Compound & Space group & Case & Method & Remark & Result \\
\hline
Si-site Sb at the commensurate WSi2(110)/TaN(0001) heterointerface, with tetragonal WSi2 and Ta-terminated TaN of WC type & - & area per solute 0.71 nm², supercell with 4:9 surface cells, rotation angle 0.2°, in-plane strains in TaN of 3.1% and 2.3% & DFT-r2SCAN & this method missed its lab check; an idealized interface, with no sites tried inside the TaN; the host has moments that may be an artifact; the conductor would break within itself first & Rice-Wang ΔW_sep per solute, solute retained on the cleaved TaN surface (< 0 embrittling) -3.39 eV; solute effect on work of separation, ΔW_sep per unit area, solute on the TaN cleavage surface -0.77 J m⁻² \\
bare amorphous InGaZnO4 & - & reaction AlMe2* → AlMe* + Me* (further dissociation; following AlMe3 → AlMe2* + Me*; the grafted Al is bonded to two O of the surface), 1.16 nm² cell & transition-state theory on rev-vdW-DF2//r2SCAN+rVV10 & not checked against measurements; one patch of a glass that a learned potential made & lg(k/s⁻¹) at 100 °C 8.8; lg(k/s⁻¹) at 200 °C 9.6; lg(k/s⁻¹) at 300 °C 10.2; lg(k/s⁻¹) at 400 °C 10.6 \\
bare Pd(111) & - & etch step HF(g) → F (on 3 Pd) + H (on 3 Pd) (HF breaking its H-F bond), 1.05 nm² cell & transition-state theory on rev-vdW-DF2//r2SCAN+rVV10 & not checked against measurements; its electronic state is in doubt & lg(r/s⁻¹) per free surface site at 25 °C, starting from the gas at a pressure of 1 Torr -5.6; lg(r/s⁻¹) per free surface site at 250 °C, starting from the gas at a pressure of 1 Torr -1.8; lg(r/s⁻¹) per free surface site at 600 °C, starting from the gas at a pressure of 1 Torr 0.5; log10 of the rate coefficient in s⁻¹ for crossing the activation barrier from the adsorbed state, 25 °C -0.2; log10 of the rate coefficient in s⁻¹ for crossing the activation barrier from the adsorbed state, 250 °C 4.8 \\
a-Si3N4 surface bearing 4.3 NH2 groups and 4.3 NH groups per nm² & - & reaction N-H* + RuCpEt(CO)2 → N-Ru(C5H5)(CO)2* + C2H6 (RuCpEt(CO)2 = dicarbonyl(cyclopentadienyl)(ethyl)ruthenium), supercell area 1.16 nm², p_gas = 10 Pa & transition-state theory on optB88-vdW//r2SCAN+rVV10 & r2SCAN+rVV10 missed its lab check on sticking probabilities; its edge-sharing tetrahedra may be unusually reactive; one patch of a glass that a learned potential made; the slab has a lower form; with estimated vibrations & log10 of the rate constant from the adsorbed state in s⁻¹ at 250 °C -8.3 \\
Mo & Im-3m & B migration by the interstitial mechanism, path: the lowest for long-range travel & DFT-r2SCAN & the same calculation in PBEsol missed its lab check & ΔV_m (> 0 if the migration barrier rises under compression) 0.6 Å³; strain derivative of the migration barrier for biaxial strain in the (110) plane (tensile positive), minimum over orientations -66 meV/%; dE_m/dε for in-plane biaxial strain, (110) plane (ε > 0 in tension, max. over orientations) 98 meV/%; min. dE_m/dε over orientations (uniaxial stress ∥ [100], tensile ε > 0) -78 meV/%; maximum strain derivative of the migration barrier over orientations, uniaxial stress along [100] (tensile strain positive) 140 meV/% \\
adsorbed TaF3 on ε-TaN(10-11) (N termination) & - & - & RPBE//rev-vdW-DF2 & the same calculation in rev-vdW-DF2 missed its lab check on binding energies & adsorption free energy in the harmonic approximation at 200 °C and 10 Pa -2.32 eV; adsorption free energy in the harmonic approximation at 300 °C and 10 Pa -2.05 eV; adsorption free energy in the harmonic approximation at 400 °C and 10 Pa -1.77 eV \\
layered hexagonal Ga0.75Sc0.25N alloyed with In (12.5% of the cation sublattice), flat layers imposed & - & zero external stress, random alloy modelled by one Ga30Sc12In6N48 SQS & DFT (LDA) & not checked against measurements & a lattice parameter 3.435 angstrom; c-axis length 4.577 angstrom \\
gaseous Mo(CO)5(CNMe) & - & name: pentacarbonyl(methyl isocyanide)molybdenum & ωB97M-V without VV10//ωB97X-D3(BJ) & not checked against measurements & mean electronic polarisability at zero frequency 24.5 Å³ \\
amorphous In-Ga-Zn oxide (In:Ga:Zn = 4:1:1) & - & O atom (bonded to 3 In and 1 Zn; 2.53 Å from the defect) at an O vacancy (charge +2; the missing O was bonded to 3 In and 1 Zn; nearest metals Zn at 2.1 Å, In at 2.4 Å, In at 2.7 Å, In at 2.8 Å and Ga at 3.2 Å) & DFT-r2SCAN & such values missed their lab check; a learned potential made the glass; includes a lasting rearrangement of the glass & ¹⁷O C_Q 1.23 MHz; quadrupolar asymmetry 0.45 \\
monoclinic Al8Mo3 & C2/m & 0.2 at.% Mo-rich, unit cell with β = 101° & PBEsol + dilute-defect thermodynamics & the same calculation in r2SCAN missed its lab check on diffusion in compounds & effective Arrhenius activation energy at 300 °C for vacancy-mechanism diffusion along [010] via V_Al, vacancy formation included 2.28 eV; effective Arrhenius activation energy at 300 °C for interstitial diffusion of Al along [010], defect formation included 4.36 eV \\
the reaction Ti(NH)I4* → TiI4* + NH* on N/Ti-terminated TiN(100) & - & - & rev-vdW-DF2 & the saddle has no imaginary mode on a rigid slab & Ti-N bond length in the transition state (breaking bond) 3.28 angstrom; Q_ads^TS (Bader, net) -1.36 e; zero-point vibrational energy correction to the forward reaction barrier -0.01 eV \\
chd adsorbed on Si-terminated C49-TiSi2(021) (axes a < c < b) & - & chd: 1,3-cyclohexadiene & rev-vdW-DF2 & this method missed its lab check on binding energies & adsorption free energy in the harmonic approximation at 200 °C and 10 Pa -0.01 eV; adsorption free energy in the harmonic approximation at 300 °C and 10 Pa 0.28 eV; adsorption free energy in the harmonic approximation at 400 °C and 10 Pa 0.55 eV \\
interstitial metal atom, Bi, in organosilicate low-k dielectric (SiCOH) with [CH3]/[Si] = 2/3 & - & charge state -1, E_F at midgap, averaged over the lowest-energy site of each cell & DD-PBE0 on r2SCAN geometries & not checked against measurements; the glass is a bond-switching model & dissolution energy with respect to a free Bi atom 2.78 eV \\
RuCl2(CO)* dissociation into RuCl2* and CO* on Ru(0001) & - & - & r2SCAN+rVV10//rev-vdW-DF2 & this method puts whole depositions too far uphill & Δ_rE for separately adsorbed species -0.45 eV \\
alpha-quartz silica & - & Ga-C pair (GaSi–CO), charge 0, spin 1/2, about C1 symmetry, nucleus: Ga with 2 O at 1.75 to 1.77 Å and 1 C at 1.89 Å, part of the defect, 1.89 Å from the atom with the most spin & PBEsol on HSE06 geometries & - & C_Q(⁶⁹Ga) 111 MHz; site spin magnetisation (Voronoi-cell integration) 0.010 electrons \\
pristine Cu(111) & - & reaction C4H9S* + NH3 → BuSH + NH2* at a full inhibitor layer of butanethiol (bound by BuSH → C4H9S* + ½ H2; 6.1 per nm²), supercell area of 1.48 nm² & optB88-vdW//r2SCAN+rVV10 & r2SCAN+rVV10 missed its lab check on layers' densities and losses; a higher saddle may lie on the way; other bonds change too & maximum activation energy from any minimum along the reaction path 1.08 eV \\